Ni₅Pr (P6/mmm) by r2SCAN -> ρ 8.67 g/cc, decomposition energy (negative if stable) -35 meV/atom, D(EF) 0.72 per eV per atom [measured: density 8.55 g/cm³ (CaCu5 type, X-ray density from lattice constants)]